Calculations on an additional H atom in a-Pd₇₈Cu₆Si₁₆ (no ZPVE, mean of per-cell values) with r2SCAN (remark: this method missed its lab check on diffusion barriers; a lowest site has an imaginary mode, so a lower one may exist; a learned potential made the glass) yield an absorption energy per atom at the most stable site relative to H₂ gas of -0.20 eV.